Computed values

Compound	Space group	Case	Functional	Remark	Substitutional energy [eV]
Zr₅FeSb₃	P6₃/mcm, #193	Ni substitutional on Fe, 1 in 4	r2SCAN meta-GGA	doubtful	-0.91